According to DFT (PBEsol), a (001)-oriented surface of ZrLaTe3 (space group #12) (slab thickness = 9.4 Å) has a vacuum work function of 4.60 eV.
According to DFT-LDA, a (010)-oriented surface of Mo2P3As (space group #8) (slab thickness = 4.7 Å) has a vacuum work function of 4.60 eV.